When Mn at the Ta position (Mn_Ta) in M'-yttrium tantalate is calculated with r2SCAN, against HSE06's band edges, the defect's donor level, below the conduction-band bottom is 4.63 eV, the defect's acceptor level, above the valence-band top is 1.87 eV and the defect's deepest level, from the nearer band edge is 2.19 eV.
We ran a hydrogen-like model (on r2SCAN+rVV10's band mass) on a Cd interstitial (Cd_i) in rhombohedral HgMgSeS in R3m (remark: a hydrogen-like estimate) and found that its defect's donor level, below the conduction-band bottom is 0.01 eV and its defect's deepest level, from the nearer band edge is 0.04 eV.
We ran r2SCAN+rVV10, against HSE06's band edges on interstitial Li in N6S5 in C2/c and found that its defect's donor level, below the conduction-band bottom is 0.99 eV and its defect's deepest level, from the nearer band edge is 0.99 eV.
We ran r2SCAN+rVV10, against HSE06's band edges on a Be interstitial (Be_i) in monoclinic Bi2BaO4 in C2/m and found that its defect's donor level, below the conduction-band bottom is 0.09 eV and its defect's deepest level, from the nearer band edge is 0.49 eV.
When P at the S position (P_S) in cubic Zn3MgS4 in P-43m is calculated with r2SCAN, against HSE06's band edges, the defect's donor level, below the conduction-band bottom is 3.06 eV, the defect's acceptor level, above the valence-band top is 1.33 eV and the defect's deepest level, from the nearer band edge is 1.33 eV.
We ran r2SCAN, against HSE06's band edges on Pd at the Mg position (Pd_Mg) in rock-salt magnesium oxide and found that its defect's donor level, below the conduction-band bottom is 4.11 eV, its defect's acceptor level, above the valence-band top is 4.53 eV and its defect's deepest level, from the nearer band edge is 2.43 eV.
We ran r2SCAN, against HSE06's band edges on a Pt interstitial (Pt_i) in triclinic Al2Fe3Si3 in P-1 and found that its defect's donor level, below the conduction-band bottom is 0.68 eV and its defect's deepest level, from the nearer band edge is 0.32 eV.
When a Cl interstitial (Cl_i) in monoclinic Al3LaCaO7 in P21 is calculated with r2SCAN, against HSE06's band edges, the defect's donor level, below the conduction-band bottom is 3.94 eV, the defect's deepest level, from the nearer band edge is 2.06 eV and the defect's acceptor level, above the valence-band top is 2.06 eV.
We ran r2SCAN+rVV10, against HSE06's band edges on a P interstitial (P_i) in beta-gallium(II) sulfide and found that its defect's donor level, below the conduction-band bottom is 2.04 eV, its defect's acceptor level, above the valence-band top is 0.79 eV and its defect's deepest level, from the nearer band edge is 0.79 eV.
When Li on Mg's site in MgCd3S4 in P-43m is calculated with r2SCAN+rVV10, against HSE06's band edges, the defect's donor level, below the conduction-band bottom is 2.36 eV, the defect's acceptor level, above the valence-band top is 0.50 eV, the defect's deepest level, from the nearer band edge is 0.50 eV, the peak of the defect's emission is 1.50 eV and the defect's classical barrier to capture is 0.80 eV.
When substitutional Te (Te_Si) in open-framework silicon (Si24) is calculated with r2SCAN, against HSE06's band edges, the defect's donor level, below the conduction-band bottom is 0.34 eV and the defect's deepest level, from the nearer band edge is 0.34 eV.
We ran r2SCAN, against HSE06's band edges on Bi at the W position (Bi_W) in monoclinic WZn2O4 in C2/c and found that its defect's donor level, below the conduction-band bottom is 1.41 eV, its defect's acceptor level, above the valence-band top is 0.46 eV and its defect's deepest level, from the nearer band edge is 0.46 eV.
When a Zn interstitial (Zn_i) in monoclinic Cu2SiTe3 in Cc is calculated with r2SCAN+rVV10, against HSE06's band edges, the defect's donor level, below the conduction-band bottom is 0.47 eV and the defect's deepest level, from the nearer band edge is 0.40 eV.
When an Ag interstitial (Ag_i) in monoclinic SnHgCu2Se2S2 in C2 is calculated with a hydrogen-like model (on r2SCAN's band mass) (remark: a hydrogen-like estimate), the defect's donor level, below the conduction-band bottom is 0.00 eV and the defect's deepest level, from the nearer band edge is 0.00 eV.
When a Zn interstitial (Zn_i) in rhombohedral TiS2 (titanium disulfide) in R-3m is calculated with a hydrogen-like model (on r2SCAN+rVV10's band mass) (remark: a hydrogen-like estimate), the defect's donor level, below the conduction-band bottom is 0.00 eV and the defect's deepest level, from the nearer band edge is 0.02 eV.
When interstitial Cu in Ag2Ga2Se3S in C2 is calculated with a hydrogen-like model (on r2SCAN's band mass) (remark: a hydrogen-like estimate), the defect's donor level, below the conduction-band bottom is 0.02 eV and the defect's deepest level, from the nearer band edge is 0.02 eV.
When an O interstitial (O_i) in monoclinic SnCdAg2Se2S2 in C2 is calculated with r2SCAN+rVV10, against HSE06's band edges, the defect's donor level, below the conduction-band bottom is 0.77 eV and the defect's deepest level, from the nearer band edge is 0.24 eV.
When Ag at the Cd position (Ag_Cd) in tetragonal ZnCdSi2P4 in I-4 is calculated with r2SCAN, against HSE06's band edges, the defect's donor level, below the conduction-band bottom is 1.93 eV, the defect's deepest level, from the nearer band edge is 0.63 eV and the dopant acceptor level above the valence-band top is 0.63 eV.
We ran r2SCAN, against HSE06's band edges on a Cu interstitial (Cu_i) in rhombohedral Sc2O3 (scandia) in R-3c and found that its defect's donor level, below the conduction-band bottom is 0.75 eV and its defect's deepest level, from the nearer band edge is 2.43 eV.
We ran r2SCAN, against HSE06's band edges on Cr on Bi's site in Ba2ErBiO6 in C2/m (remark: 4f levels left out) and found that its defect's donor level, below the conduction-band bottom is 1.96 eV, its defect's acceptor level, above the valence-band top is 2.15 eV and its defect's deepest level, from the nearer band edge is 1.70 eV.
We ran r2SCAN, against HSE06's band edges on interstitial Co in GeSi7 in P-43m and found that its defect's donor level, below the conduction-band bottom is 0.13 eV, its defect's acceptor level, above the valence-band top is 0.87 eV and its defect's deepest level, from the nearer band edge is 0.13 eV.
When a Cu interstitial (Cu_i) in cubic Ca3SrO4 in Pm-3m is calculated with r2SCAN, against HSE06's band edges, the defect's donor level, below the conduction-band bottom is 0.66 eV and the defect's deepest level, from the nearer band edge is 1.08 eV.
When a C interstitial (C_i) in tetragonal CdMgSi2P4 in I-4 is calculated with r2SCAN, against HSE06's band edges, the defect's donor level, below the conduction-band bottom is 1.03 eV, the defect's acceptor level, above the valence-band top is 1.51 eV and the defect's deepest level, from the nearer band edge is 1.03 eV.
We ran r2SCAN+rVV10, against HSE06's band edges on Cl on O's site in Ta2W2O11 in R-3m and found that its defect's donor level, below the conduction-band bottom is 0.72 eV and its defect's deepest level, from the nearer band edge is 0.72 eV.